Simulation summary

LDA run on Mo3Si5C8 (P3m1), +0.75% biaxial strain in the (0001) plane finished: volume = 11.1 Å3/atom
GFN1-xTB (tight binding) run on TiO2 (#227), +2.4% biaxial strain parallel to (001), zero out-of-plane strain finished: calculated direct band gap = 3.065 eV [experimental value: unstrained TiO2 (anatase, I41/amd): smallest direct gap = 3.5 eV]
MACE-MPA-0 (machine-learned potential) run on ordered Sn0.125Si0.375Ge0.5 (#38), under uniaxial strain of +2.4% in the [010] direction finished: E_strain = 3.497 meV atom⁻¹, σ_uniaxial (tensile > 0) = 1.957 GPa
PBEsol run on Mo2CrN3 (#36), +2.4% biaxial strain parallel to (001), zero out-of-plane strain finished: ⟨dNN⟩ = 2.109 Å, shortest bond length from Mo to its first coordination sphere = 2.136 Å, maximum distance from Mo to its first-shell neighbors = 2.204 Å
HSE06@PBE run on wurtzite MgO (P63mc), +3% shear strain between [11-20] and [1-100] finished: calculated VBM–CBM gap = 5.07 eV [experimental value: unstrained MgO (rock-salt, Fm-3m): band gap = 7.8 eV (approximate)]
GFN1-xTB (tight binding) run on ordered Ge0.125Si0.875 (#38), biaxially strained by +1% in the (100) plane (remark: doubtful: the gap is so narrow that the bands may be inverted) finished: direction-averaged hole mass mh (harmonic mean) = 0.280 m₀
PBE+D3(BJ) run on AuAlTe2 (#187) finished: formation energy per atom = 0.17 eV per atom
r2SCAN run on SnSSe (#186) (remark: doubtful: it includes the strain energy of another functional's geometry) finished: formation energy per atom = -0.11 eV per atom
LDA run on fluorite-type CoSi2 (Fm-3m), +1% biaxial strain in the (001) plane, other dimensions held finished: density of states N(E) averaged over approximately EF ± 0.2 eV = 0.340 states/eV per atom, average electron speed at the Fermi level = 7.522 10⁵ m/s, E_strain = 3.343 meV atom⁻¹, average in-plane stress (σxx + σyy)/2 (tensile > 0) = 4.125 GPa
r2SCAN run on Li2AlGa2As (#156), biaxially strained by +3% in the (10-10) plane finished: calculated VBM–CBM gap = 0.00 eV
MACE-MPA-0 (machine-learned potential) run on Hf2VSe6, 2D slab, biaxial strain ε∥ = +1.2% finished: E_strain = 2.209 meV atom⁻¹, average in-plane stress σ2D (+ tensile, − compressive) = 0.737 N/m
HSE06@PBE run on CaGe2SiS5 (#8) finished: calculated direct band gap = 1.793 eV